Calculated properties

Compound; Symmetry; Functional; Result
InTlP2Se6; #2; r2SCAN+rVV10; "electrons per atom (filled shells, P 3p) 3.0; electrons per atom (filled shells, Se 4p) 4.4; band centre from the valence band top (filled shells, Se 4p) -2.32 eV"
strontium yttrium neptunium oxide (SrYNpO6); #163; DFT (r2SCAN); "electrons per atom (filled shells, Y 4d) 1.1; band centre from the valence band top (filled shells, Y 4d) -2.15 eV; electrons per atom (filled shells, Np 6d) 1.7; band centre from the valence band top (filled shells, Np 6d) -3.06 eV; electrons per atom (filled shells, Np 5f) 3.5; band centre from the valence band top (filled shells, Np 5f) -1.80 eV"
CaPt4Ga6 intermetallic; #187; DFT (r2SCAN); "electrons per atom (filled shells, Pt 5d) 9.0; band centre from the Fermi level (filled shells, Pt 5d) -3.85 eV; electrons per atom (filled shells, Ga 4s) 1.2; band centre from the Fermi level (filled shells, Ga 4s) -6.72 eV; electrons per atom (filled shells, Ga 4p) 2.1; band centre from the Fermi level (filled shells, Ga 4p) -4.08 eV"
C4H14Cl4N2Sn; #14; r2SCAN+rVV10; "electrons per atom (filled shells, N 2p) 3.9; band centre from the valence band top (filled shells, N 2p) -5.30 eV; electrons per atom (filled shells, H 1s) 0.7; band centre from the valence band top (filled shells, H 1s) -5.15 eV; electrons per atom (filled shells, Sn 5s) 1.0; band centre from the valence band top (filled shells, Sn 5s) -7.07 eV"
KMo3Se3; P63/m; DFT (r2SCAN); "electrons per atom (filled shells, K 3p) 6.0; band centre from the Fermi level (filled shells, K 3p) -15.26 eV; electrons per atom (filled shells, Mo 4d) 5.1; band centre from the Fermi level (filled shells, Mo 4d) -3.31 eV; electrons per atom (filled shells, Se 4p) 4.6; band centre from the Fermi level (filled shells, Se 4p) -4.07 eV"
K2TeOF4; Cmcm; DFT (r2SCAN); "electrons per atom (filled shells, K 3p) 6.0; band centre from the valence band top (filled shells, K 3p) -10.96 eV; electrons per atom (filled shells, Te 5s) 1.4; band centre from the valence band top (filled shells, Te 5s) -7.10 eV; electrons per atom (filled shells, Te 5p) 1.7; band centre from the valence band top (filled shells, Te 5p) -3.70 eV"
Ca4Bi3 intermetallic; #220; r2SCAN+rVV10; "electrons per atom (filled shells, Bi 6s) 1.8; band centre from the Fermi level (filled shells, Bi 6s) -9.97 eV; electrons per atom (filled shells, Bi 6p) 4.7; band centre from the Fermi level (filled shells, Bi 6p) -1.35 eV"
lutetium iron phosphide (LuFe5P3); #62; DFT (r2SCAN); "electrons per atom (filled shells, Lu 5d) 2.6; electrons per atom (filled shells, Lu 4f) 14; band centre from the Fermi level (filled shells, Lu 4f) -5.00 eV; electrons per atom (filled shells, Fe 3d) 6.8; band centre from the Fermi level (filled shells, Fe 3d) -3.04 eV; electrons per atom (filled shells, P 3p) 3.9"
V12FeGe3; Pmmm; DFT (r2SCAN); "electrons per atom (filled shells, Ge 4p) 3.3; band centre from the Fermi level (filled shells, Ge 4p) -3.76 eV"
NbRuTe4; Pmn21; r2SCAN+rVV10; "electrons per atom (filled shells, Ru 4d) 7.4; band centre from the Fermi level (filled shells, Ru 4d) -2.48 eV; electrons per atom (filled shells, Nb 4d) 4.3; band centre from the Fermi level (filled shells, Nb 4d) -2.50 eV; electrons per atom (filled shells, Te 5s) 1.8; band centre from the Fermi level (filled shells, Te 5s) -11.36 eV"
lithium silver niobium sulfide (Li2AgNbS4); #31; DFT (r2SCAN); "electrons per atom (filled shells, Ag 4d) 9.8; band centre from the valence band top (filled shells, Ag 4d) -2.61 eV; electrons per atom (filled shells, Nb 4d) 3.8; electrons per atom (filled shells, S 3p) 4.8; band centre from the valence band top (filled shells, S 3p) -2.08 eV"
platinum gold boride (Pt2AuB2); #139; DFT (r2SCAN); "electrons per atom (filled shells, Pt 5d) 8.7; band centre from the Fermi level (filled shells, Pt 5d) -4.78 eV; electrons per atom (filled shells, Au 5d) 9.7; band centre from the Fermi level (filled shells, Au 5d) -4.46 eV; electrons per atom (filled shells, B 2p) 2.3; band centre from the Fermi level (filled shells, B 2p) -5.83 eV"
lithium iron plutonium oxide (Li2FePuO6); #146; r2SCAN+U; "electrons per atom (filled shells, Fe 3d) 5.6; band centre from the valence band top (filled shells, Fe 3d) -5.69 eV; electrons per atom (filled shells, Pu 6d) 1.7; band centre from the valence band top (filled shells, Pu 6d) -3.60 eV; electrons per atom (filled shells, Pu 5f) 4.7; band centre from the valence band top (filled shells, Pu 5f) -2.09 eV"
vanadium manganese silicide (V4Mn5Si); #123; DFT (r2SCAN); "electrons per atom (filled shells, V 3d) 3.9; band centre from the Fermi level (filled shells, V 3d) -2.02 eV; electrons per atom (filled shells, Mn 3d) 5.8; band centre from the Fermi level (filled shells, Mn 3d) -2.60 eV; electrons per atom (filled shells, Si 3p) 3.1; band centre from the Fermi level (filled shells, Si 3p) -4.63 eV"
sodium bismuth selenide (Na8Bi2Se); #71; r2SCAN+rVV10; "electrons per atom (filled shells, Bi 6s) 1.8; band centre from the valence band top (filled shells, Bi 6s) -9.68 eV; electrons per atom (filled shells, Bi 6p) 4.7; band centre from the valence band top (filled shells, Bi 6p) -1.06 eV; electrons per atom (filled shells, Se 4p) 5.3; band centre from the valence band top (filled shells, Se 4p) -2.62 eV"
magnesium iridium phosphide (MgIr6P4); #187; DFT (r2SCAN); "electrons per atom (filled shells, Ir 5d) 7.9; band centre from the Fermi level (filled shells, Ir 5d) -3.96 eV; electrons per atom (filled shells, P 3p) 3.5; band centre from the Fermi level (filled shells, P 3p) -6.43 eV"
La6Ge2Bi; #71; DFT (r2SCAN); "electrons per atom (filled shells, La 5d) 2.2; band centre from the Fermi level (filled shells, La 5d) -1.39 eV; electrons per atom (filled shells, La 4f) 0.1; band centre from the Fermi level (filled shells, La 4f) -1.21 eV; electrons per atom (filled shells, Ge 4s) 1.3; band centre from the Fermi level (filled shells, Ge 4s) -8.16 eV"
chromium nickel antimonide (CrNi15Sb4); #123; DFT (r2SCAN); "electrons per atom (filled shells, Sb 5p) 3.6; band centre from the Fermi level (filled shells, Sb 5p) -5.50 eV"
lanthanum copper iron oxide (La2CuFeO6); #148; r2SCAN+U; "electrons per atom (filled shells, La 5d) 1.1; band centre from the valence band top (filled shells, La 5d) -3.24 eV; electrons per atom (filled shells, La 4f) 0.2; band centre from the valence band top (filled shells, La 4f) -2.41 eV; electrons per atom (filled shells, Cu 3d) 9.0; band centre from the valence band top (filled shells, Cu 3d) -4.69 eV"
Ba5Ga4; C2/m; DFT (r2SCAN); "electrons per atom (filled shells, Ba 5p) 6.0; band centre from the Fermi level (filled shells, Ba 5p) -14.28 eV; electrons per atom (filled shells, Ga 4s) 1.4; band centre from the Fermi level (filled shells, Ga 4s) -5.89 eV; electrons per atom (filled shells, Ga 4p) 2.9; band centre from the Fermi level (filled shells, Ga 4p) -1.61 eV"
lanthanum iron platinum arsenide (La2FePt3As4); #115; DFT (r2SCAN); "electrons per atom (filled shells, La 5d) 2.2; band centre from the Fermi level (filled shells, La 5d) -3.12 eV; electrons per atom (filled shells, La 4f) 0.2; band centre from the Fermi level (filled shells, La 4f) -2.01 eV; electrons per atom (filled shells, Fe 3d) 6.7; band centre from the Fermi level (filled shells, Fe 3d) -2.63 eV"
NaTl2CrBr6; P21/c; r2SCAN+U+rVV10; "electrons per atom (filled shells, Tl 6s) 2.0; band centre from the valence band top (filled shells, Tl 6s) -3.35 eV; electrons per atom (filled shells, Tl 6p) 0.8; electrons per atom (filled shells, Cr 3d) 4.5; band centre from the valence band top (filled shells, Cr 3d) -2.55 eV; electrons per atom (filled shells, Br 4p) 5.4"
barium silver antimonide (Ba2Ag12Sb7); #147; DFT (r2SCAN); "electrons per atom (filled shells, Ba 5p) 6.0; band centre from the Fermi level (filled shells, Ba 5p) -13.89 eV; electrons per atom (filled shells, Ag 4d) 9.8; band centre from the Fermi level (filled shells, Ag 4d) -4.85 eV; electrons per atom (filled shells, Sb 5s) 1.8; band centre from the Fermi level (filled shells, Sb 5s) -9.40 eV"
Sc6As3P2S; #12; DFT (r2SCAN); "electrons per atom (filled shells, P 3p) 4.1; band centre from the Fermi level (filled shells, P 3p) -3.16 eV; electrons per atom (filled shells, S 3p) 4.8; band centre from the Fermi level (filled shells, S 3p) -4.98 eV"